Computed values

3.0×10²¹ cm⁻³ B-doped SiC (polytype 4H, P63mc, Si-site dopant fraction 6.25%), neutral dopants periodically arranged on hexagonal sites (4 C neighbors, symmetry 3m), undoped lattice constants from r2SCAN, SOC omitted / TASK on r²SCAN geometries (remark: the same calculation in HSE06 missed its lab check; another form is close in energy, and other methods may prefer it) / calculated shift in bandgap energy from the undoped to the doped crystal (host-like band edges) -0.097 eV
a-SiO2 (4.1 OH/nm²), methoxytrimethylsilane adsorbed, supercell area of 1.45 nm² / rev-vdW-DF2//r²SCAN+rVV10 (remark: not checked against measurements; one patch of a glass that a learned potential made; the slab has a lower form) / adsorption energy for molecular (undissociated) adsorption, negative if favorable -0.98 eV
hydroxylated m-HfO2(001) surface at a bridging OH coverage of 7.6 nm⁻², band of the O-H stretch of hydrogen-bonded OH bonded to two Hf (the higher in wavenumber of 2 such; one mode per cell) at the reacting site after the step O-H* + SiMe3(NMe2) → O-SiMe3* + HNMe2, simulation cell of 1.1 nm² / rev-vdW-DF2 (remark: such values missed their lab check in r2SCAN+rVV10; the product may have lower forms) / wave number (harmonic) 3144 cm^-1
amorphous phase of In-Ga-Zn-O with 5:1:6 cation stoichiometry, In atom (bonded to 6 O; 2.82 Å from the defect) at interstitial H (charge -1; as a hydroxyl; nearest metals Zn at 2.3 Å, Zn at 2.4 Å, Zn at 2.8 Å, Zn at 2.8 Å and In at 2.8 Å) / LAK on r²SCAN geometries (remark: such values missed their lab check, which had only other elements; a learned potential made the glass; it may ionize in a larger cell; metals trap two of the electrons, and in HSE06 such forms are almost never as stable as charge +1; includes a lasting rearrangement of the glass) / ¹¹⁵In nuclear quadrupole coupling constant (C_Q) 178 MHz
amorphous In-Ga-O with In:Ga = 1:1, O atom (bonded to 1 In and 2 Ga; to 2 In and 1 Ga without the defect; 1.98 Å from the defect) at an O vacancy holding one H (charge +1; as H on metal; the missing O was bonded to 1 In and 2 Ga; nearest metals Ga at 1.8 Å, Ga at 2.2 Å, In at 2.5 Å, Ga at 2.8 Å and In at 3.6 Å) / r²SCAN (remark: such values missed their lab check; a learned potential made the glass) / C_Q (e²qQ/h) of ¹⁷O 6.39 MHz / electric field gradient asymmetry parameter 0.21
gaseous Ru(acac)2(CO), name: bis(acetylacetonato)(carbonyl)ruthenium / ωB97M-V without VV10//ωB97X-D3(BJ) / electric dipole moment 1.73 D
few-layer WSe2 (N = 3) in the AbA CaC AbA configuration, atomic planes listed from the bottom, A/B/C for anions and a/b/c for cations / HSE06 on r²SCAN+rVV10 geometries (remark: not checked against measurements) / site-averaged electrostatic potential difference φ_2 − φ_1 (layers indexed bottom to top) 50.5 mV / site-averaged electrostatic potential difference φ_3 − φ_2 (layers indexed bottom to top) -50.5 mV
hydroxylated monoclinic ZrO2(-111), with 4.5 bridging OH per nm², surface O atom (bonded to H and 2 Zr; level with the surface's top heavy atom; one of 3 alike) / PBEsol ΔSCF on r²SCAN+rVV10 geometries (remark: its lab check passed, but had no case like this) / O 1s photoelectron peak position on a vacuum-referenced binding-energy scale calibrated with one experimental line 535.74 eV / O 1s BE shift from the substrate signal 0.91 eV
bare TiN(100), N atom (bonded to 2 C, and to Ti of the surface) of intact adsorbed pyridine, coverage 0.86 per nm² / RPBE ΔSCF on r²SCAN+rVV10 geometries (remark: not checked against measurements) / core-level N 1s binding-energy shift (relative to N bonded to 2 C in gaseous pyridine, after adding the adsorbate-free surface's work function) -4.02 eV
ZrCl4 adsorbed on AlN(0001), with NH2 on three in four of the top Al atoms and NH3 on the rest, coverage 1.00 per nm², intact / r²SCAN+rVV10 (remark: the slab has an unscreened polarization field) / shortest adsorbate–surface Zr–N distance 2.27 Å / length of the shortest N-H···Cl H-bond, measured from the surface H atom to the acceptor 2.12 Å / largest-magnitude change in Zr-Cl bond length on adsorption (signed) 0.230 Å
reaction Ru(Me-amd)2(CO)2* + O* → Ru(Me-amd)2(CO)* + CO2* on Ru(10-11), Me-amd: N,N'-dimethylacetamidinate / RPBE//rev-vdW-DF2 (remark: this method puts whole depositions too far uphill) / reaction energy with each species adsorbed separately 0.35 eV
a shorted capacitor of tetragonal (P4mm) BaTiO3 (001) between Al(001) electrodes, 16 cation planes thick, ending in TiO2 below and BaO above, fcc Al strained to fit the film, abrupt single-domain model, polarized away from the top interface / r²SCAN+rVV10 (remark: the same calculation in HSE06 missed its lab check; an electrode reconstructed; carriers spilled into the film in r2SCAN+rVV10, so barriers and fields reflect a pinned band edge, not the interface) / electron injection barrier at the electrode from which the polarization points away -0.41 eV / conduction-band offset from the electrode Fermi level (P toward the interface) -0.12 eV / hole Schottky barrier height with polarization pointing away from the interface 2.63 eV / p-type SBH (polarization into the interface) 2.34 eV
gas-phase proton-transfer reaction SnCl2 + N2H4 → Sn(NH2NH)Cl + HCl / PW6B95-D3(BJ)//ωB97X-D3(BJ) / 298 K reaction enthalpy 77.7 kJ/mol
gaseous MnH(CO), name: carbonylhydridomanganese / ωB97M-V//ωB97X-D3(BJ) (remark: spin-contaminated) / Mn 3d character of the added electron's orbital in the geometry-optimised anion 49 % / Mn 4s character of the added electron's orbital in the geometry-optimised anion 44 % / fraction of the relaxed anion's excess-electron orbital outside the occupied free-atom shells 6 % / RMS radius of the excess-electron orbital in the relaxed anion 1.9 Å
gas-phase reaction SeMe(CF3) → SeMe + CF3 / r²SCAN-D4//PBE0-D3(BJ) / bond dissociation enthalpy at 298 K 254.7 kJ/mol
extra H atom at an interstitial site near the amorphous HfO2/amorphous InGa3Zn2O8 interface, d = 1.9 Å from interface 2 into a-InGa3Zn2O8, bonding: 1 O (q = +1), 1 In (q = -1) / HSE06 (remark: one site in one model; shallow levels aren't counted; includes a wider rearrangement of the stack) / charge state stable throughout the band gap of amorphous InGa3Zn2O8 1 e
NiSi2 (Fm-3m), free-standing [100] nanowire (d = 0.61 nm), 12 atoms per unit cell, composition Ni4Si8, T = 300 K, transport along the wire axis / r²SCAN (remark: not checked against measurements; partly reconstructed from the ideal cut; magnetic here, unlike the bulk, perhaps spuriously; another spin state competes) / ballistic conductance 2.44 G₀ / ballistic conductance per unit area 0.653 ×10¹⁵ S/m² / ballistic conductance per unit area normalised by its bulk value 1.25 / relative conductivity σ/σ_bulk (constant-τ approximation, same τ for both) 0.852 / majority-spin fraction of the ballistic conductance 58 %
free-standing (101) slab of tetragonal (P42/nmc) Hf0.5Zr0.5O2 with 6 cation layers, (hkl) in the 3.6 × 3.6 × 5.2 Å cell setting, Hf/Zr ordered in alternate planes, 1×2 in-plane supercell, no adsorbates / r²SCAN+rVV10 (remark: not checked against measurements) / surface energy per unit area (mean of both faces) 1.49 J m-2 / energy above the bulk monoclinic (P21/c) polymorph 443.9 meV per cation / parent-crystal ΔE vs. bulk monoclinic (P21/c) 94.9 meV per cation / size of the vacuum-level shift from one face to the other 0.04 eV
Mo(110) with 0.9×10¹⁴ cm⁻² F adsorbed on the terrace, etch step *MoOF + *F → MoOF2(g) (the Mo is an adatom, and takes F from the terrace), cell area 1.12 nm² / transition-state theory on r²SCAN+rVV10 (remark: not checked against measurements; the products lie above the transition state) / lg(k/s⁻¹) for passage over the barrier at 25 °C -1.9 / lg(k/s⁻¹) for passage over the barrier at 250 °C 4.5 / lg(k/s⁻¹) for passage over the barrier at 600 °C 8.0
gas-phase dissociative ionization e⁻ + Zr(iPr)Cl3 → Zr(iPr)Cl2⁺ + Cl + 2 e⁻ / ωB97M-V//ωB97X-D3(BJ) (remark: not checked against measurements) / thermochemical reaction threshold ΔE(0 K) 11.60 eV
Rh_2 on monolayer h-BN, most stable structure located, not reacted with the substrate / HSE06+D3(BJ)//r²SCAN+rVV10 (remark: the same calculation in r2SCAN+rVV10 missed its lab check) / average adatom–adatom binding energy per atom of the cluster, isolated-adatom reference (positive = attractive) 0.61 eV / single-atom removal energy, referenced to an isolated adatom on the surface 1.22 eV / cohesive energy per atom of the adsorbed cluster, including its bonding to the surface, vs. free atoms (positive = bound) 1.50 eV
Ti(0001) with 0.8×10¹⁴ cm⁻² Br adsorbed on the terrace, etch step *TiBr2 + *Br → TiBr3(g) (the Ti is an adatom, and takes Br from the terrace), cell area 1.19 nm² / r²SCAN+rVV10 (remark: not checked against measurements; other bonds change too; r2SCAN+rVV10's magnetism here may be an artefact) / ΔE_r for forming the adsorbed products, before they desorb 0.15 eV
1.0×10²¹ cm⁻³ In-doped SiC (polytype 4H, P63mc, C-site dopant fraction 2.08%), neutral dopants periodically arranged on hexagonal sites (4 Si neighbors, symmetry 3m), undoped lattice constants from r2SCAN, SOC omitted / LAK on r²SCAN geometries (remark: not checked against measurements; another form is close in energy, and other methods may prefer it) / calculated mean energy of the second-lowest minority-spin impurity band in the gap (above the valence band edge) 1.88 eV / calculated bottom of the second-lowest minority-spin impurity band in the gap (above the valence band edge) 1.78 eV / calculated top of the second-lowest minority-spin impurity band in the gap (above the valence band edge) 1.95 eV / filling of the second-lowest minority-spin impurity band in the gap 50 % / share on In of the second-lowest minority-spin impurity band in the gap 32 % / site-projected weight on the neighbors of In (second in-gap impurity band from the bottom, minority spin) 27 %
Al_1 on Cu(111) / r²SCAN+rVV10 / adatom–Cu bond length (shortest) at the most stable site 2.41 Å / elevation above the unadsorbed surface's outermost atom at the energetically lowest site 1.88 Å / q_Bader at the most stable adsorption site 0.88 e / magnitude of the Hirshfeld atomic spin population N↑ − N↓ of the adatom at the minimum-energy site 0.00 μ_B / ΔE_hcp-fcc 0.024 eV
molybdenite (MoS2) (P63/mmc), F substitutional on S (F_S), at the chemical-potential limit giving the lowest formation energy, Δμ(F) = -3.49 eV, Δμ(S) = -1.49 eV (elemental references) / r²SCAN+rVV10 with HSE06 band edges (remark: not checked against measurements) / defect formation energy ΔH_D,q (q = +1, E_F = E_V) 0.69 eV / defect formation energy ΔH_D,q (q = 0, E_F = E_V) 1.43 eV / defect formation energy ΔH_D,q (q = -1, E_F = E_V) 2.81 eV / midgap formation energy 1.43 eV
P42/nmc tetragonal Hf0.5Zr0.5O2, Nd on 18.8% of cation sites, compensating O vacancies on 4.69% of O sites, stress-free, Hf13Zr13Nd6O61 SQS supercell, one configuration / r²SCAN+rVV10 (remark: not checked against measurements; the tetragonal cell is distorted, and is tetragonal only on average; nearer to cubic than to tetragonal) / shortest pseudocubic lattice parameter 5.163 Å / second-longest pseudocubic lattice parameter 5.172 Å / max(a_pc, b_pc, c_pc) 5.191 Å
gaseous TaI3 / ωB97M(2)//PBE0-D3(BJ) / energy of the BS singlet above the triplet 13.9 kJ/mol
the gas-phase dissociative electron attachment e⁻ + ZrClBr2 → ZrBr2⁻ + Cl / B2GP-PLYP-D3(BJ)//ωB97X-D3(BJ) (remark: not checked against measurements; a ground state's spin is unsure) / thermochemical reaction threshold ΔE(0 K) 3.73 eV
amorphous In-Ga-O with In:Ga = 1:5, O atom (bonded to 1 In and 2 Ga; 3.10 Å from the defect) at an O vacancy holding one H (charge -1; as H on metal; the missing O was bonded to 1 In and 2 Ga; nearest metals Ga at 1.9 Å, In at 2.0 Å, Ga at 2.4 Å, Ga at 3.4 Å and Ga at 3.6 Å) / LAK on r²SCAN geometries (remark: such values missed their lab check; a learned potential made the glass; metals trap two of the electrons, and in HSE06 such forms are almost never as stable as charge +1) / C_Q (e²qQ/h) of ¹⁷O 4.52 MHz
InGaZnO4 in a low-density amorphous state at 5.53 g/cm³, O atom (bonded to 1 In, 1 Ga and 1 Zn at 1.83 to 2.12 Å), melt-quench model no. 5, without defects / HSE06 on r²SCAN geometries (remark: such values missed their lab check; a learned potential made the glass) / C_Q (e²qQ/h) of ¹⁷O 5.45 MHz
formation of H2O and Si(OH)2(SiH3)(OSiH3) from H2O2 and SiH(OH)(SiH3)(OSiH3) in aqueous solution, non-ionized species at 1 mol·L⁻¹ in pure water, solvent not modeled explicitly / ωB97M-V/SMD//B3LYP-D4 (remark: checked against only a few measurements) / reaction free energy at 25 °C -449.7 kJ/mol / electronic energy of reaction -465.9 kJ/mol
hydrogenated amorphous silicon, with 10% H (modelled as H12Si108), reaction Si-Si + NH3 → Si-NH2 + H-Si of one molecule with one Si-Si bond, at one 2.37 Å bond picked as typical, with the attacked Si bonded to 4 Si, and the leaving Si to 4 Si at angles of 90°, 96° and 116° to the bond / r²SCAN+rVV10 (remark: barely checked against measurements; a learned potential made the glass; other bonds change too; probably about 0.2 eV too low, to judge by coupled cluster on molecules; the highest of 2 saddles; includes the molecule's move from another atom, where it may react more easily) / reaction barrier measured from the molecule's most stable state beside the bond 0.80 eV